First-principles data

Within PBEsol on HSE06 geometries, Ge on Al's site next to Zr on Al's site in wurtzite AlN (P63mc) (charge -1, spin 1/2, about Cs symmetry, nucleus: Al with 4 N at 1.88 to 1.90 Å, 5.3 Å from the atom with the most spin, mean of 2 alike) is found to have a ²⁷Al CQ of 1.53 MHz and a net unpaired spin inside the atomic Voronoi polyhedron of 0.003 electrons.
Within DFT-HSE06, a beryllium atom occupying an aluminum lattice site (Be_Al) in α-Al2O3 (R-3c, rhombohedral) (charge 0, spin 1/2, about C1 symmetry, nucleus: Al with 6 O at 1.86 to 2.00 Å, 2.0 Å from the atom with the most spin) is found to have a ²⁷Al CQ of 4.07 MHz, an EFG asymmetry parameter η of 0.56, a net unpaired spin inside the atomic Voronoi polyhedron of -0.005 electrons, a s contribution to the site's PAW-sphere spin magnetisation of -0.001 electrons, a Np↑ − Np↓ in the atom's PAW sphere of -0.003 electrons and a d-orbital spin population in the atom's PAW sphere of -0.002 electrons.